Crystal	Symmetry	Method	Result
KSr5Cr8P8	Amm2	r2SCAN+rVV10	ρ 3.92 g/cm^3; energy relative to competing phases 16 meV per atom; E_coh 3.89 eV per atom; DOS at E_F 0.37 per eV per atom
HgAg2SiSeS3	No. 8	DFT-r2SCAN	ρ 5.56 g/cm^3; energy relative to competing phases 29 meV per atom; E_coh 3.17 eV per atom